First-principles data

The Ca–H complex (Ca_Ga–H_i) in monoclinic gallium sesquioxide (charge +1, spin 1/2, on the Ga site with 6 O at a mean 2.00 Å, about C1 symmetry, nucleus: Ca with 6 O at 2.14 to 2.31 Å, part of the defect, 2.31 Å from the atom with the most spin) was studied in DD-PBE0 on HSE06 geometries (remark: the isotropic part lacks core polarization), where its ⁴³Ca Fermi contact coupling equals 2.16 MHz and its anisotropic ⁴³Ca hyperfine constant b (A∥ = a + 2b) equals -0.51 MHz.
The Ca–Zr complex (Ca_Al–Zr_Al) in α-aluminum(III) oxide [R-3c] (charge +1, spin 1/2, about C1 symmetry, nucleus: Ca with 6 O at 2.06 to 2.40 Å, part of the defect, 4.08 Å from the atom with the most spin) was studied in DD-PBE0 on HSE06 geometries (remark: the isotropic part lacks core polarization), where its ⁴³Ca Fermi contact coupling equals -13.0 MHz and its anisotropic ⁴³Ca hyperfine constant b (A∥ = a + 2b) equals -3.47 MHz.
Within PBEsol on HSE06 geometries, a Ca dopant on a Ga site in alpha-gallium mononitride (charge 0, spin 1/2, about Cs symmetry, nucleus: Ca with 4 N at 2.20 to 2.26 Å, part of the defect, 2.26 Å from the atom with the most spin) (remark: the isotropic part lacks core polarization) is found to have a ⁴³Ca Fermi contact coupling of 4.50 MHz and an anisotropic ⁴³Ca hyperfine constant b (A∥ = a + 2b) of -4.43 MHz.